According to PBEsol ΔSCF on r²SCAN+rVV10 geometries, a C atom (in a molecule with no bond to the surface; bonded to 3 H and C) of intact adsorbed BuOH on amorphous SiO2 bearing 4.1 OH groups per square nanometer (θ = 0.69 nm⁻²) (remark: its lab check passed, but had no case like this; one small patch, and a learned potential made the glass; the surface is metastable, as it has a lower form) has a core-level C 1s binding energy (from the vacuum level of the adsorbate-free surface, calibrated to one measured line) of 289.40 eV.
At the PBEsol ΔSCF on r²SCAN+rVV10 geometries level, a C atom (bonded to 2 H, N and C) of intact adsorbed BuNH2 on Ru(0001)-(2×2) with 0.25 ML of O in hcp sites (θ = 0.99 nm⁻²) (remark: its lab check passed, but had no case like this) shows a core-level C 1s binding energy (from the Fermi level, calibrated to one measured line) of 285.56 eV.